Q: What does the RPA on the bulk modulus (on r2SCAN's orbitals) give for CuLa3O6 (P2/m)?
A: The bulk modulus K calculated within the RPA is 130.1 GPa.